crystal & system & method & remark & dissociation energy at 0 K [eV] \\
\hline
gas-phase dissociation NiH(acac)⁺ → NiH + acac⁺ (rearranged) & acac: acetylacetonato & ωB97M-V//ωB97X-D3(BJ) & not checked against measurements & 3.36 \\